Task: estimate the r2SCAN+rVV10 result for one Ar atom in a-AlN (at the TS in the bottleneck ring (5 Al, 5 N) of one supercell, centered 1.44 Å from the nearest atom of the undistorted network, nearest contact 2.21 Å (Ar–Al)) (remark: a learned potential made the glass; bonds of the glass change; a lower path may be missing).
Answer: Bader charge of Ar -0.20 e, largest displacement of an atom of the glass 1.59 Å and strain energy of the glass 5.05 eV

Task: estimate the r2SCAN+rVV10 result for one Ar atom in densified amorphous SiO2 (at one cell's lowest site, centred 2.98 Å from the nearest atom of the undisturbed glass, closest contact Ar to O 3.06 Å, at rest) (remark: the glass is a bond-switching model).
Answer: Bader charge of Ar 0.00 e, largest displacement of an atom of the glass 0.08 Å and strain energy of the glass 0.01 eV

Task: estimate the r2SCAN+rVV10 result for one Ar atom in a-Al2O3 (at the TS in the bottleneck ring (5 Al, 5 O) of one supercell, centered 1.9 Å from the nearest atom of the undistorted network, nearest contact 2.46 Å (Ar–Al)) (remark: a learned potential made the glass; bonds of the glass change).
Answer: Bader charge of Ar -0.07 e, largest displacement of an atom of the glass 1.53 Å, strain energy of the glass 3.02 eV and strain energy that stays once the gas is removed 2.25 eV